[r²SCAN] triclinic Na6OsO8 in #2: cohesive energy per atom with spin-orbit coupling (SOC) = 3.92 eV atom⁻¹
[r²SCAN] tetragonal Al2InY5 in #140: principal EFG component V_zz at the In site = 2.67 ×10²¹ V/m², EFG asymmetry parameter η at the In site = 0.00, magnitude of e²qQ/h at the In site = 49.8 MHz, highest ν_NQR(In) = 8.29 MHz